First-principles data

[DD-r2SCAN] monoclinic hafnia, complex of a Ti dopant on a Hf site and H at an interstitial site, total magnetic moment 1 μB for q = -2 and 2 μB for q = -3 (remark: the pair isn't bound at some charges; such values missed their lab check): vertical photoionization energy (electron release from charge -3) = 1.77 eV
[ωB97M-V//ωB97X-D3(BJ)] the gas-phase ligand exchange RuF5 + SiH3N(CH3)2 → Ru(N(CH3)2)F4 + SiH3F (remark: not checked against measurements): activation enthalpy at 298 K (from separated reactants, quartet path) = -168.2 kJ/mol
[r2SCAN+rVV10] amorphous-phase ZrF4, top Zr atom (originally bonded to 6 F) carrying 4 NMe2 (the surface has 4 F fewer), 1.39 nm² supercell (remark: a state may be metastable; one site of one small amorphous model): Bader charge of the Zr atom = 2.38 e, total Bader charge of the ligands = -2.02 e, outward displacement of the Zr atom = 1.85 Å, length of the Zr atom's shortest bond to the surface = 2.34 Å, number of the Zr atom's remaining bonds to the surface = 1
[HSE06 on r2SCAN geometries] amorphous ternary oxide containing indium and zinc in a mole ratio of 2 to 1, In atom (bonded to 4 O; 2.80 Å from the defect) at interstitial H (charge +1; as a hydroxyl; nearest metals Zn at 2.4 Å, In at 2.6 Å, In at 2.8 Å, In at 2.8 Å and In at 3.4 Å) (remark: such values missed their lab check, which had only other elements; a learned potential made the glass; includes a lasting rearrangement of the glass): quadrupole coupling C_Q of ¹¹⁵In = -307 MHz
[r2SCAN with HSE06 band edges] luzonite-type Ga0.75Al0.25As, K at an interstitial site, atomically ordered alloy (remark: the carriers may be the host's own; a lower state may be missing; a further charge may be stable): only stable charge = 1 e
[optB86b-vdW on r2SCAN geometries] TiSi2 [Cmcm], Mn migration by the vacancy mechanism, on Ti's site, paired with a vacancy of Ti, axes a < c < b (remark: the same calculation in r2SCAN missed its lab check; an upper bound): activation energy of diffusion at a fixed vacancy concentration = 4.23 eV
[TASK on r2SCAN geometries] GaAlAs2 in the P-4m2 structure with 1.56% substitution of As by Se (3.4×10²⁰ cm⁻³), periodically doped ordered alloy, neutral impurities, r2SCAN cell parameters from before doping, excluding SOC (remark: the same calculation in HSE06 missed its lab check): optical effective mass (undoped host with as many electrons in rigid bands) = 0.281 m_e, unscreened plasma energy (undoped host with as many electrons in rigid bands) = 1.30 eV
[r2SCAN with semicore states] amorphous ternary oxide containing gallium and zinc in a mole ratio of 1 to 1, Ga atom (bonded to 4 O at 1.83 to 1.88 Å) (the highest in coupling of 3 such), non-defective cell, melt-quench realization 6 (remark: such values missed their lab check; a learned potential made the glass): quadrupole coupling C_Q of ⁷¹Ga = 11.2 MHz
[ωB97M-V/SMD//B3LYP-D4 with no outer waters] the aqueous conversion of [Ge(H3SiO4)(H2O)3]⁺ (seesaw, singlet, ligand bound by 1 O, protonated at O ×3) to [Ge(H3SiO4)(H2O)2]⁺ (trigonal pyramidal, singlet, ligand bound by 1 O, protonated at O ×3), balanced by liquid water; ligand, in any protonation state: silicate (remark: not checked against measurements): standard Gibbs energy change at 25 °C = -5.4 kJ/mol
[RPBE//r2SCAN+rVV10] a-Al2O3 (7.2 F/nm²), etch step *AlF2 + *O + HF(g) + HF(g) → *AlF2-F + *O-H + HF(g) (HF splitting its H-F bond over AlF2 and O, with a second HF as the proton's relay), Al site, starting bond distances to F/F/O/O = 1.65/1.72/1.79/1.82 Å, 1.11 nm² cell (remark: not checked against measurements; a higher saddle may lie on the way; a lower path may exist; one patch of a glass that a learned potential made; one site of one small amorphous model; the barrier may be largely the molecule's release from another site; the surface is metastable, as it has a lower form): activation barrier (from the adsorbed state) = 1.13 eV, transition-state energy (relative to the separated reactants) = -0.09 eV, reverse barrier (from the adsorbed products) = 0.12 eV
[RPBE on r2SCAN geometries] titanium silicocarbide [P63/mmc, #194], Be dopant on a Si site (remark: not checked against measurements): solution energy (against bulk Be and bulk Si) = 1.15 eV
[rev-vdW-DF2] CH3CH2CH3 adsorbed on Si/Ti-terminated Ti5Si3(0001) (remark: the program warned about an electronic state): C-C bond length within the adsorbate = 1.53 Å
[one-shot HSE06 on r2SCAN+rVV10 orbitals and geometries] free-standing Hf0.5Zr0.5O2 slab (parent phase: polar orthorhombic Pca21, orientation: (001), cation layers: 6), polarization along c, alternating Hf and Zr planes, 1×2 surface cell, 2 × (OH⁻ on +P, H⁺ on −P), 2 In on Hf sites and 1 O vacancy per 53 Å² cell, dopants in the surface cation layer on the −P side (remark: not checked against measurements; includes a lasting rearrangement of the host): solution energy (taking up bixbyite In2O3 and giving off monoclinic HfO2) = -0.213 eV per In
[r2SCAN meta-GGA] ZrB2 [P6/mmm], AlB2-type structure, in tension along [10-10], other stresses relaxed: true tensile stress (at 1% tensile strain) = 5.26 GPa, true tensile stress (at 2.5% tensile strain) = 12.5 GPa, true tensile stress (at 5% tensile strain) = 22.7 GPa, true tensile stress (at 7.5% tensile strain) = 28.9 GPa, true tensile stress (at 8.8% tensile strain) = 30.1 GPa, true tensile stress (at 10% tensile strain) = 30.8 GPa
[optB88-vdW//rev-vdW-DF2] reaction MoH2(cyclo[CCHCHCHCH])(Cp)* → MoH2(Cp)* + cyclo[CCHCHCHCH]* on Si-terminated hexagonal MoSi2(10-11) (remark: this method puts whole depositions too far uphill): reaction energy (each species adsorbed separately) = -0.75 eV
[r2SCAN+rVV10] clean GaAs(110), reaction GaCl3(g) → GaCl2* + Cl* (dissociative adsorption; GaCl2 goes to the Ga atom and Cl to the As atom) at two top atoms that face each other across a trough (bare Ga and bare As), 1.35 nm² cell (remark: not checked against measurements): adsorption energy before reaction (negative if bound) = -2.27 eV, reaction energy (from the separated reactants to the product) = -0.58 eV
[r2SCAN meta-GGA] monoclinic zirconium dioxide, complex of a C dopant on an O site and an Y dopant on a Zr site, charge state -1, 4-fold coordinated O site, C1 symmetry: bond length C-O (at the defect) = 1.556 Å, net spin moment = 0 μB
[HSE06 hybrid DFT] boron nitride [F-43m, #216], complex of a C dopant on a B site and a S dopant on a N site, charge +1, spin 1/2, about C3v symmetry, nucleus: B with 3 N at 1.53 to 1.54 Å and 1 S at 1.77 Å, 3.08 Å from the atom with the most spin, mean of 3 alike: quadrupole coupling eQVzz/h of ¹¹B = 0.65 MHz, field-gradient asymmetry η = 0.23, net spin on the atom (in its Voronoi cell) = 0.006 electrons, net s spin on the atom (in its PAW sphere) = -0.001 electrons, net p spin on the atom (in its PAW sphere) = -0.005 electrons
[HSE06 on r2SCAN geometries] amorphous In-Ga oxide (In:Ga = 2:1), In atom (neighbours O at 2.08, 2.18, 2.19, 2.21 and 2.27 Å; H at 1.91 Å; nearest metal Ga at 3.11 Å; 1.91 Å from the defect) at an O vacancy holding two H (charge 0; as two H on metals; the missing O was bonded to 4 In; nearest metals In at 2.2 Å, In at 2.2 Å, In at 2.3 Å, In at 2.4 Å and Ga at 3.7 Å) (remark: such values missed their lab check, which had only other elements; a learned potential made the glass): quadrupole coupling C_Q of ¹¹⁵In = 147 MHz, field-gradient asymmetry η = 0.18
[r2SCAN+rVV10 on rev-vdW-DF2 geometries] bare (111)-oriented rhodium surface, ordered monolayer of the carboxylic acid C7H5F9O2 (R-COOH → RCOO* + ½ H2, R = 1H,1H,2H,2H-perfluorohexyl), molecules packed at 3.22 per nm², 2 to a cell (remark: this kind of calculation missed its lab check; such changes were mostly too negative): change in work function on coating = 0.60 eV
[r2SCAN on r2SCAN+rVV10 geometries] pristine TiN(100), Cl atom (bonded to Ti of the surface) of the adsorbed product of the step AlCl3 → AlCl2* + Cl*, θ = 0.86 nm⁻² (remark: the product may have lower forms): Bader charge of Cl (ground state) = -0.67 e, Bader charge of Cl (with the core hole, counting its charge) = -0.01 e, adsorbate's gain of Bader electrons with the core hole (which overstates the charge transfer) = 0.46
[r2SCAN on r2SCAN+rVV10 geometries] bare (111)-oriented nickel surface, adsorbed product of the step SiH4 → SiH3* + H*, θ = 1.20 nm⁻² (remark: the product may have lower forms): work function with the adsorbate = 4.66 eV
[LAK on r2SCAN geometries] amorphous In-Ga-Zn-O (In:Ga:Zn = 1:3:2), O atom (bonded to 1 In and 2 Ga; 3.66 Å from the defect) at interstitial H (charge +1; as a hydroxyl; nearest metals Ga at 2.5 Å, Ga at 2.5 Å, Ga at 3.3 Å, Zn at 3.4 Å and Ga at 3.5 Å) (remark: such values missed their lab check; a learned potential made the glass): quadrupole coupling C_Q of ¹⁷O = 5.08 MHz
[r2SCAN meta-GGA] CoSi2 [Fm-3m], Bi on Si's site (remark: not checked against measurements): solution energy (against bulk Bi and bulk Si) = 3.46 eV
[TASK on r2SCAN+rVV10 geometries] Pt(111)/wz-Al0.67Sc0.33N(0001)/Pt(111) heterostructure under short-circuit conditions, 8 cation monolayers, zigzag cation ordering, fcc Pt electrodes strained to the film's in-plane lattice, abrupt single-domain, electrode metal of the first plane at the top interface swapped for Mo, P pointing from the top interface toward the bottom one (remark: not checked against measurements; an electrode reconstructed): shift of the top interface's electron barrier from the unmodified interface's = -1.26 eV
[HSE06 hybrid DFT] polar orthorhombic (Pca21) ZrO2 with Mg on 6.25% of the cation sites and Nb on 12.5% of the cation sites, stress-free, one quasi-random Zr26Nb4Mg2O64 cell: mean static permittivity (at fixed strain) = 27.5, static permittivity along the long axis a (at fixed strain) = 22.3, static permittivity along b (at fixed strain) = 29.6, static permittivity along the polar axis c (at fixed strain) = 30.5
[harmonic transition-state theory on r2SCAN+rVV10//rev-vdW-DF2] reaction Ru(acac)2(CO)2* → Ru(CH3C(O)CHC(CH2)O)(acac)(CO)2* + H* on Ru(10-11), acac: acetylacetonate (remark: the same calculation in rev-vdW-DF2 missed its lab check on barriers; close to its periodic image, so may depend on the cell's size): log10 of the forward rate constant in s⁻¹ (200 °C) = 12.1, log10 of the forward rate constant in s⁻¹ (300 °C) = 12.2, log10 of the forward rate constant in s⁻¹ (400 °C) = 12.3, log10 of the backward rate constant in s⁻¹ (300 °C, per site at unit coverages) = 3.0, log10 of the reaction probability per collision from the gas (300 °C) = 0.0
[HSE06-D3(BJ)//r2SCAN+rVV10] amorphous Si3N4 with F and NH surface densities of 4.3 and 4.3 nm⁻², respectively, etch step (*N)2(*NH)SiF + F2(g) → (*N)2SiF2···*NHF (F2 adding across the Si-N back bond (to *NH)), reacting Si with initial Si–F 1.59 Å and Si–N 1.69, 1.80 and 1.84 Å, 1.16 nm² supercell (remark: one patch of a glass that a learned potential made; one site of one small amorphous model; the surface is metastable, as it has a lower form): theoretical gap of the thin slab with its surface states (before the step) = 4.96 eV, highest occupied level of the slab (before the step, relative to vacuum) = -6.93 eV, lowest unoccupied level of the slab (before the step, relative to vacuum) = -1.96 eV
[LAK on r2SCAN geometries] amorphous ternary oxide containing indium and gallium in a mole ratio of 1 to 1, O atom (bonded to 2 In and 1 Ga; 3.32 Å from the defect) at an O vacancy with one H 3.7 Å away (charge -1; as H on metal; the missing O was bonded to 1 In and 2 Ga; the metals nearest to the vacant site are In at 1.5 Å, In at 2.0 Å, In at 2.4 Å, In at 3.3 Å and Ga at 3.3 Å) (remark: such values missed their lab check; a learned potential made the glass; it may ionize in a larger cell; metals trap two of the electrons, and in HSE06 such forms are almost never as stable as charge +1): quadrupole coupling C_Q of ¹⁷O = 5.39 MHz
[rev-vdW-DF2] P-AlS/HfS2 with GaSe-type AlS above HfS2, AbC AbbA stacking, site letters run upward, cations lowercase and anions uppercase, layers constrained to equal in-plane lattice constants (remark: not checked against measurements): interlayer spacing between the facing atomic planes = 3.026 Å, electrostatic potential step (vacuum above minus below) = 85.5 mV, interlayer shear mode of rigid layers = 20.0 cm-1, interlayer breathing mode of rigid layers = 37.8 cm-1
[PW6B95-D3(BJ)//ωB97X-D3(BJ)] gas-phase ligand exchange Sn(CH3)4 + Si(CH3)3(N(CH3)2) → Sn(N(CH3)2)(CH3)3 + Si(CH3)4 (remark: not checked against measurements): activation enthalpy at 298 K (from separated reactants, singlet path) = 196.8 kJ/mol
[PBEsol on HSE06 geometries] 4H-silicon carbide [P63mc, #186], complex of a Ge dopant on a Si site and an O dopant on a C site, 4H polytype, charge +1, spin 1/2, on the hexagonal site of C and the quasi-cubic site of Si, about Cs symmetry, nucleus: Si with 4 C at 1.87 to 1.89 Å, 2.96 Å from the atom with the most spin, mean of 2 alike (remark: the isotropic part lacks core polarization): isotropic ²⁹Si hyperfine coupling a = -33.3 MHz, axial ²⁹Si hyperfine coupling b (A∥ = a + 2b) = -1.55 MHz